First-principles data

According to DFT (PBEsol), GaN in the flat-layer P6_3/mmc-type hexagonal structure (planarity imposed), with Mg on 12.5% and Ge on 12.5% of cation sites (relaxed lattice parameters and positions (zero stress), one Ga36Mg6Ge6N48 SQS, no configurational averaging) (remark: not checked against measurements) has a ΔE relative to wurtzite of 391.0 meV per formula unit.

At the PBEsol ΔSCF on r2SCAN+rVV10 geometries level, an F atom (bonded to C; one of 3 alike) of intact adsorbed CF3COOH on hydroxyl-covered monoclinic ZrO2(-111) with a bridging OH density of 4.5 × 10¹⁴ cm⁻² (areal coverage of 0.75 per square nanometer) (remark: its lab check passed, but had no case like this; at best metastable, as a reacted form is lower; a bond of the surface opens) shows a F 1s BE (vs. E_vac of the adsorbate-free surface, one-point calibration to experiment) of 692.61 eV.

According to DFT (PBEsol), a free-standing 1 nm diameter [100] nanowire of Ni (Fm-3m) (26 atoms in one repeat length) has a fraction of bulk bonds broken in the ideal cut (bond cutoff 2.94 Å) of 24 % and a proportion of under-coordinated atoms in the unrelaxed, as-cut geometry of 69 %.

According to PBE0-D3(BJ)/SMD//B3LYP-D4, scission of the Si-O bond of Si(CH2CH2CF3)(CH3)2-OSiH3 by water with the help of H3PO4 in aqueous medium, with Si(CH2CH2CF3)(CH3)2-OSiH3 a cluster model of a silylated oxide or low-k film (adduct-free direct pathway, 1 M etchant, 3 added explicit waters) (remark: this method missed its lab check) has a Gibbs free energy barrier at 25 °C (largest rise from the reactants or any preceding minimum) of 105.8 kJ mol⁻¹ and a lg(k/s⁻¹) per bond from Eyring theory at 25 °C and c(etchant) = 1 mol/L of -5.7.

At the r2SCAN ΔSCF level, O on C's site next to Sn on C's site in C (Fd-3m) (charge +2, atom: O with 3 C at 1.61 to 1.63 Å and 1 Sn at 1.93 Å, part of the defect) (remark: such values missed their lab check; one k-point can split like atoms by about 0.3 eV) shows an initial-state term of ΔEB(O 1s) (reference: interstitial O, defect charge 0) of 6.01 eV.

According to RPBE//rev-vdW-DF2, (CH3)3CN-precovered Mo(321) (3.0 (CH3)3CN per nm²) with adsorbed NH2NH (supercell area of 1.67 nm²) (remark: the same calculation in rev-vdW-DF2 missed its lab check on clean surfaces; the layer rearranges into a lower form than its reference; the search may have missed a lower arrangement of the layer) has a ΔEf [NH3(g)/H2(g) reference] of 1.29 eV.

At the HSE06 hybrid DFT level, As_O in wurtzite ZnO (P6_3mc) (total magnetic moment 0 μB for q = +3 and 1 μB for q = +2) (remark: it has rearranged away from the named sites; the same atoms are lower as another defect; one charge is never the lowest (negative U)) shows a mass-weighted displacement ΔQ between charge states +3 and +2 of 13.57 amu^½ Å and a maximum atomic displacement between charge states +3 and +2 of 1.01 angstrom.

According to CCSD(T)//ωB97X-D3(BJ), BH2Br + SiH4 → BH3 + SiH3Br (gas-phase ligand exchange) (remark: not checked against measurements; its basis overbinds saddles with such heavy atoms, so the barrier is probably too low) has an activation enthalpy at 298 K relative to the separated reactants on the singlet surface of 56.5 kJ mol⁻¹.

According to r2SCAN meta-GGA, an H interstitial near the Al2SiO5/GaN(0001) interface (2.5 Å into the amorphous Al2SiO5 from interface 1, the Ga face, (0001), of GaN against Al2SiO5, bonded to 1 O at charge +1, bonded to 1 Al + 1 Si at charge -1) (remark: one site in one model; includes a wider rearrangement of the stack; the same calculation in HSE06 missed its lab check) has a U_eff = E(q+1) + E(q−1) − 2E(q) at q = 0 of -3.85 eV.

At the HSE06 hybrid DFT level, the Ca_Ga–Cd_Ga center in wurtzite GaN (P6_3mc) (charge -1, spin 1/2, about Cs symmetry, nucleus: Ga with 4 N at 1.90 to 1.94 Å, 1.9 Å from the atom with the most spin, mean of 2 alike) shows a ⁶⁹Ga quadrupole coupling constant of 11.5 MHz, an EFG asymmetry (Vxx − Vyy)/Vzz of 0.53, a local spin population from Voronoi analysis of -0.006 electrons, a PAW-sphere s spin population of the atom of -0.005 electrons, an atomic p spin population ρp (PAW sphere) of -0.012 electrons and a Nd↑ − Nd↓ in the atom's PAW sphere of 0.009 electrons.

At the transition-state theory with Eckart tunneling on PBE0-D3(BJ)//ωB97X-D3(BJ) (ωB97X-V for some structures) level, the insertion channel of the gas-phase SiF2 + W(CH3)6 reaction leading to W(SiF2CH3)(CH3)5 (remark: the same calculation in ωB97M-V missed its lab check on rates; overstated, as the saddle lies below the reactants; may be far slower at low pressure) shows a log₁₀ of the second-order rate constant (cm³ molecule⁻¹ s⁻¹) in the infinite-pressure limit at 100 °C of -14.6, a log₁₀ of the second-order rate constant (cm³ molecule⁻¹ s⁻¹) in the infinite-pressure limit at 200 °C of -14.7, a log₁₀ of the second-order rate constant (cm³ molecule⁻¹ s⁻¹) in the infinite-pressure limit at 300 °C of -14.7 and a log₁₀ of the second-order rate constant (cm³ molecule⁻¹ s⁻¹) in the infinite-pressure limit at 400 °C of -14.7.

According to r2SCAN+rVV10, the Ti(0001)/w-ZnO(0001)/Ti(0001) junction in short circuit (8 cation planes thick, hcp Ti strained to fit the film, single domain, planes counted from the interface that the polarization points away from) (remark: not checked against measurements; an electrode reconstructed; an interface reacted) has a g(EF) for cation layer 1 of 0.17 per eV per cation, a g(EF) for cation layer 2 of 0.014 per eV per cation, a g(EF) for cation layer 3 of 0.0053 per eV per cation, a g(EF) for cation layer 4 of 0.0038 per eV per cation, a g(EF) for cation layer 5 of 0.0036 per eV per cation and a g(EF) for cation layer 6 of 0.011 per eV per cation.

At the one-shot HSE06 on r2SCAN+rVV10 orbitals and geometries level, a freestanding anatase-phase (I41/amd) TiO2 nanosheet with (101) faces and 6 cation layers (2x1 cell, bare film, Al-doped at 2 Ti sites with 1 O vacancy, cell area 39 Å², dopants in the 2nd cation layer) (remark: the same calculation in r2SCAN+rVV10 missed its lab check) shows a ΔE_seg vs. mid-slab site (< 0 if segregation is favored) of -0.059 eV per Al.

According to binary-encounter-Bethe (BEB) theory on Hartree-Fock orbitals with an ωB97M-V threshold, gaseous As(OMe) (name: methoxoarsenic) (remark: this method missed its lab check) has a peak electron-impact total ionization cross section (TICS) of 7.99 Å².

At the RPBE level, the B_i–V_Ta center in TaSi2 (P6_222) (in a hole beside the vacant site) (remark: not checked against measurements) shows a formation energy relative to that of off-center B on Ta's site of -0.75 eV, a ΔEf relative to the most stable B site (Ta-rich limit set by E_f = 0 for a native defect) of 4.47 eV, a ΔEf relative to the most stable B site (Si-rich limit set by E_f = 0 for a native defect) of 0.00 eV and a formation energy above that of the most favorable B site, for chemical potentials at the middle of their allowed range of 1.66 eV.

According to HSE06 on r2SCAN geometries, an O atom (neighbours Zn at 1.86 Å (which has 3 O), In at 2.07 Å (5 O), In at 2.13 Å (5 O); 2.74 Å from the defect) at interstitial H (charge 0; as H on metal; nearest metals Zn at 1.8 Å, In at 2.2 Å, In at 2.8 Å, In at 3.0 Å and Zn at 3.1 Å) in amorphous In-Zn mixed oxide with a molar In-to-Zn ratio of 5:1 (remark: a learned potential made the glass; the structure isn't a minimum in HSE06; this form is never the stable one in HSE06) has an A_iso(¹⁷O) of -7.6 MHz, a principal value of A(¹⁷O) with the smallest magnitude of 0.7 MHz, an intermediate-magnitude principal component of the oxygen-17 hyperfine interaction of 1.1 MHz and a principal value of A(¹⁷O) with the largest magnitude of -24.5 MHz.